Calculated properties

Q: What does DFT (PBEsol) give for Mn3Ge [I4/mmm, No. 139]?
A: The atomic volume is 12 Å^3/atom.